Calculated properties

When Al2SrAs2 in P6_3/mmc, No. 194 is calculated with MACE-MPA-0 (machine-learned potential), the enthalpy of formation is -0.66 eV atom⁻¹.
In the lab, GeSb2Te4 (R-3m) shows a formation enthalpy of -79.14 kJ/mol (layered tetradymite-like, 298 K, silver-saturated, extrapolated from 455-505 K, EMF of galvanic cells). When GeSb2Te4 in R-3m, No. 166 is calculated with LDA (remark: doubtful: it includes the strain energy of another functional's geometry), the enthalpy of formation is 0.00 eV atom⁻¹.
We ran SevenNet-0 (machine-learned potential) on ZnCd4S5 in I-4, No. 82 and found that its enthalpy of formation is -0.67 eV atom⁻¹.
We ran PBEsol on InPd2Pt in P4/mmm, No. 123 and found that its enthalpy of formation is -0.42 eV atom⁻¹.
We ran HSE06+D3(BJ) on a sheet of MoReS3Te in Pm (1 layer) (remark: doubtful: it includes the strain energy of another functional's geometry) and found that its enthalpy of formation is -0.39 eV atom⁻¹.
When La2Pt2NiPd7 in C2/m is calculated with MACE-MPA-0 (machine-learned potential), the enthalpy of formation is -0.61 eV atom⁻¹.
When GaPd2Sr2 in Fdd2, No. 43 is calculated with PET-OMAD-S (machine-learned potential), the enthalpy of formation is -0.67 eV atom⁻¹.
We ran PET-OMat-S (machine-learned potential) on Fe8Co in I4/mmm and found that its enthalpy of formation is -0.02 eV atom⁻¹.
We ran r2SCAN on CdBeSe2 in Pna2_1, No. 33 and found that its enthalpy of formation is -0.83 eV atom⁻¹.
When PtZrSnSTe4Se in Cm, No. 8 is calculated with vdW-DF3-opt1 (remark: doubtful: it includes the strain energy of another functional's geometry), the enthalpy of formation is -0.55 eV atom⁻¹.
We ran MACE-MPA-0 (machine-learned potential) on Hf3TiMo4N4 in I4mm and found that its enthalpy of formation is -1.14 eV atom⁻¹.
When PtFe2Ta in I-4m2, No. 119 is calculated with PBEsol, the enthalpy of formation is -0.32 eV atom⁻¹.
When Zr2TiAl3 in P63/mmc is calculated with PET-MAD-S 1.6 (machine-learned potential), the enthalpy of formation is -0.51 eV atom⁻¹.
We ran r2SCAN on Co4Cr in I4/m, No. 87 (remark: doubtful) and found that its enthalpy of formation is 0.14 eV atom⁻¹.
When Zn3Cu2Ag in P4/mmm, No. 123 is calculated with N12 (remark: doubtful: it includes the strain energy of another functional's geometry), the enthalpy of formation is -0.08 eV atom⁻¹.
We ran LDA on Nb3Te5Se in Cm, No. 8 and found that its enthalpy of formation is -0.53 eV atom⁻¹.
When PaO2 in Fm-3m, No. 225 is calculated with MS-PBEl (remark: doubtful: it includes the strain energy of another functional's geometry), the enthalpy of formation is -3.41 eV atom⁻¹.
We ran r2SCAN+rVV10 on MnAsSe2S2 in P-1, No. 2 and found that its enthalpy of formation is -0.41 eV atom⁻¹.
When CuAgLa2 in Pmn2_1, No. 31 is calculated with SevenNet-0 (machine-learned potential) (remark: doubtful: it relaxed to a cell whose proportions differ from the given one's by over 8%), the enthalpy of formation is -0.21 eV atom⁻¹.
In experiments on GeSe (Pnma), the formation enthalpy is -50.3 kJ/mol (298.15 K). When GeSe in Imm2, No. 44 is calculated with r2SCAN+rVV10, the enthalpy of formation is -0.14 eV atom⁻¹.
We ran r2SCAN on AlFeMnMoV in R3m, No. 160 and found that its enthalpy of formation is -0.08 eV atom⁻¹.
We ran WC on RuNi2Cu2 in R-3m (remark: doubtful: it includes the strain energy of another functional's geometry) and found that its enthalpy of formation is 0.09 eV atom⁻¹.
We ran HSE06 on Pd4PtAg3 in Pm (remark: doubtful: it includes the strain energy of another functional's geometry) and found that its enthalpy of formation is -0.08 eV atom⁻¹.
We ran r2SCAN on orthorhombic NiTiSi in Pnma, No. 62 and found that its enthalpy of formation is -0.87 eV atom⁻¹.